DFT results

Task: estimate the HSE06 result for Ag2Cu4BiAsSe8 (Amm2).
Answer: AgCu2AsSe4–AgCu2BiSe4 mixing energy (I-42m endmembers as reference) 8.291 meV atom⁻¹